DFT results

Within GAM, V_Pt⁰ in RhCo5Pt2 [#139] (periodic cell with 32 atoms) is found to have a density of states within about 0.4 eV of the Fermi level of 1.133 states/eV per atom, a spin polarisation near the Fermi level of -71.61 %, a net spin moment of the cell of 44.88 μB and a largest spin moment on one atom of 1.988 μB.

A neutral V vacancy in V2MoB6 [P6/mmm] (54-atom cell) was studied in r2SCAN, where its density of states within about 0.4 eV of the Fermi level equals 0.381 states/eV per atom.

Within mTASK, Pb substituting for Sb in BaSbAs2 [C2/m] (1 in 8) is found to have a density of states within about 0.4 eV of the Fermi level of 0.152 states/eV per atom.

Within TASK, Mg_Fe in Heusler Co2FeSi (substitution level 1/8) is found to have a density of states within about 0.4 eV of the Fermi level of 0.156 states/eV per atom, a spin polarisation near the Fermi level of 76.07 %, a net spin moment of the cell of 42 μB and a largest spin moment on one atom of 3.121 μB.